Computed values

CO8Si3 in R3m by DFT-PBEsol => atomic volume 15.2 Å³/atom